First-principles data

## (101̄0) hexagonal CoNiGe surface [No. 189], 11.4 Å film
r²SCAN results
density of electronic states g(E) within roughly 0.2 eV on either side of the Fermi level: 0.574 states/eV per atom
DOS spin polarization near EF: -38.59 %
maximum atom-resolved spin moment: 1.694 Bohr magnetons

## cubic Ag₇Al [No. 225], Sn_Al center, 1 in 4
r²SCAN results
length of lattice vector a: 8.201 Å
mean distance between the dopant and its 12 nearest neighbours: 2.966 Å
per-atom volume change ΔV/V0: 1.389 %